According to rev-vdW-DF2, Ti2ZrHfTe8 [P2/m, #10] (2/2 SL) has a ΔH_f of -0.78 eV atom⁻¹.
At the PET-OMAD-S (machine-learned potential) level, ZrRu2Si2 [I4/mmm] shows a ΔH_f of -0.82 eV atom⁻¹.
At the PET-OMat-S (machine-learned potential) level, Sn2CuAuLa [P4/nmm, #129] shows a ΔH_f of -0.56 eV atom⁻¹.
According to PET-OMat-S (machine-learned potential), HfInN2 [P4/nmm] (4 + 4 superlattice) has a ΔH_f of -0.75 eV atom⁻¹.
At the PBEsol+D3(BJ) level, GaAlSSe2 [Pmm2, #25] (2/2 SL) (remark: doubtful: it includes the strain energy of another functional's geometry) shows a ΔH_f of -0.68 eV atom⁻¹.
According to r2SCAN, WVO4 [Pmn21, #31] (2/2 SL) has a ΔH_f of -2.25 eV atom⁻¹.
According to r2SCAN, InCuYTbC [Pmm2, #25] (2/2 SL) (remark: doubtful: it includes the strain energy of another functional's geometry) has a ΔH_f of -0.35 eV atom⁻¹.
At the LDA level, Ta5Cu [P4/mmm] (remark: doubtful: it includes the strain energy of another functional's geometry) shows a ΔH_f of 0.09 eV atom⁻¹.
According to vdW-DF-cx, CaIrO3 [Cmcm] (remark: doubtful: it includes the strain energy of another functional's geometry) has a ΔH_f of -1.97 eV atom⁻¹.
At the BEEF-vdW level, CuIrAl4 [Pmmn] (2 + 2 superlattice) shows a ΔH_f of -0.41 eV atom⁻¹.
At the PBEsol level, Pt3PdCoNiGe6 [Pm] shows a ΔH_f of -0.35 eV atom⁻¹.
According to PET-MAD-S 1.6 (machine-learned potential), GaInCu2Ag2Sc2 [P-4m2, #115] (1/1 SL) has a ΔH_f of -0.31 eV atom⁻¹.
According to PBEsol, AuNi3 [C2/m, #12] has a ΔH_f of 0.11 eV atom⁻¹.
According to HSE06, PbInPt5Cu5 [Pmm2, #25] (2/2 SL) (remark: doubtful: it includes the strain energy of another functional's geometry) has a ΔH_f of -0.18 eV atom⁻¹.
At the PBEsol level, Ni2SrBaS6 [P-3m1, #164] (2/2 SL) shows a ΔH_f of -0.96 eV atom⁻¹.
According to r2SCAN, ZrCo2SiGe [Cmmm, #65] (1/1 SL) has a ΔH_f of -0.60 eV atom⁻¹.
At the PET-OMat-S (machine-learned potential) level, Pt2CoFe3 [P2/m, #10] shows a ΔH_f of -0.15 eV atom⁻¹.
At the HSE06 level, Ti3GeN [Cmcm] shows a ΔH_f of -1.25 eV atom⁻¹.
According to PBEsol, NiSiGe [P4/nmm, #129] (1/1 SL) has a ΔH_f of -0.33 eV atom⁻¹.
According to PET-MAD-S 1.6 (machine-learned potential), Al10IrCu [Pmmm, #47] (1/1 SL) has a ΔH_f of -0.19 eV atom⁻¹.
At the r2SCAN level, HfZrNi2Au2Al2 [P-3m1] (2 + 2 superlattice) shows a ΔH_f of -0.64 eV atom⁻¹.
According to PET-OMat-S (machine-learned potential), Pb3Sn3Se2Te4 [Pm, #6] has a ΔH_f of -0.40 eV atom⁻¹.
According to LAK, Ru3Ir3Nb2 [P-6m2, #187] (1/1 SL) (remark: doubtful: it includes the strain energy of another functional's geometry) has a ΔH_f of -0.45 eV atom⁻¹.
According to HSE06, Sb3TeS [P2/m, #10] (1/1 SL) (remark: doubtful: it includes the strain energy of another functional's geometry) has a ΔH_f of -0.02 eV atom⁻¹.